HSE06 hybrid DFT run on tetragonal LaPdMnGe2 in I-4m2 finished: density of states N(E) averaged over approximately EF ± 0.2 eV = 0.239 states/eV per atom, spin polarisation in the vicinity of the Fermi level = 20.57 %, largest on-site spin moment = 4.139 Bohr magnetons
HSE03 run on InBi3Te4 in I4/mmm, (100) surface, 12.8 Å film (remark: doubtful) finished: density of states N(E) averaged over approximately EF ± 0.2 eV = 0.441 states/eV per atom
BEEF-vdW run on rhombohedral Ni3Sn4(10-11) surface in R-3m, 10.5 Å film finished: density of states N(E) averaged over approximately EF ± 0.2 eV = 0.542 states/eV per atom
r2SCAN meta-GGA run on cubic TiCrIrZn(110) surface in F-43m, 4.3 Å film (remark: doubtful) finished: density of states N(E) averaged over approximately EF ± 0.2 eV = 0.684 states/eV per atom, spin polarisation in the vicinity of the Fermi level = -29.13 %, largest on-site spin moment = 3.569 Bohr magnetons
r2SCAN meta-GGA run on tetragonal Zr2Co2Cu(100) surface in P4/mbm, 13.2 Å film finished: density of states N(E) averaged over approximately EF ± 0.2 eV = 1.013 states/eV per atom
r²SCAN+SOC run on tetragonal BaSr2In3 in P4/mmm finished: density of states N(E) averaged over approximately EF ± 0.2 eV = 0.612 states/eV per atom
vdW-DF-cx run on Ca2LaAg2Ge2, (11-20)-oriented slab, about 11 Å thick (on the ordered crystal's own axes), with Li for the outermost Ag finished: density of states N(E) averaged over approximately EF ± 0.2 eV = 0.474 states/eV per atom
DFT (PBEsol) run on rhombohedral La4Zn2In(10-11) surface in R-3m, 8.9 Å film finished: density of states N(E) averaged over approximately EF ± 0.2 eV = 0.995 states/eV per atom